Simulation summary

- dissociation of adsorbed N₂H₄ into 2 adsorbed NH₂ on Mo(321) with 1.2 preadsorbed C₆H₆ per nm², A = 1.67 nm²: RPBE//rev-vdW-DF2 (remark: no saddle was found on the path; the clean surface's cell may differ in width) shift in the gas-referenced energy maximum of the proposed path relative to the clean surface 0.15 eV